Crystal	Case	Method	Remark	Segregation energy from a substitutional site in bulk RhAl (negative if bound) (most stable site) [eV]
substitutional Ru on the Rh site at the Σ3 (111)[1-10] symmetric tilt grain boundary of CsCl-type RhAl	solute coverage of one atom per 0.61 nm²	RPBE	not checked against measurements	0.27